| formula | case | method | remark | ΔE_ads relative to ½ [Al(CH3)2Cl]2(g) [eV] |
|---|---|---|---|---|
| AlMe2Cl adsorbed on hydroxylated monoclinic HfO2(001), with 7.6 bridging OH per nm² | intact molecule, surface coverage 0.95 nm^-2 | ωB97M-V//r2SCAN+rVV10 | not checked against measurements | -1.64 |